Calculations on Hf3IrPdIn3 (No. 174) ((11-20) plane strained biaxially by +1%) with r2SCAN yield a mean atomic volume of 20 Å^3/atom.

Calculations on Pd3S (No. 63) ((010) plane strained biaxially by +1%) with HSE06 yield a density of electronic states g(E) within roughly 0.2 eV on either side of the Fermi level of 0.202 states/eV per atom.

Calculations on AuCl3 (No. 14) (at p = 8 GPa) with HSE06+D3(BJ) (remark: doubtful) yield a hole eff. mass (directional harmonic avg.) of 1.514 m0.

Calculations on Zr5N4 (R-3m) (at 15 GPa) with r2SCAN yield a mean atomic volume of 13 Å^3/atom.